Computed values

hexagonal Ga2InP3 (P6_3mc) was studied in PBE, where its elastic tensor component C13 equals 30.68 GPa, its elastic tensor component C33 equals 156.3 GPa, its elastic tensor component C44 equals 34.44 GPa, its ν (Hill average) equals 0.248, its Vickers hardness (empirical model) equals 6.279 GPa and its longitudinal sound speed in the polycrystalline material equals 5.410 km s⁻¹.